{"compound": "tetragonal B2AsP", "space_group": "P-4m2, #115", "method": "r2SCANh", "theoretical band gap E_g [eV]": 1.79}